HSE06 hybrid DFT predicts that V_O near the m-HfO$_2$(001)/a-SiO$_2$ interface (in the amorphous SiO$_2$, 0.6 Å away from interface 1) (remark: one site in one model; a metastable level; this method missed its lab check) has an ε(+2/+1) − E$_{VBM}$ (monoclinic HfO$_2$) of 4.87 eV and an ε(+1/0) − E$_{VBM}$ (monoclinic HfO$_2$) of 3.39 eV.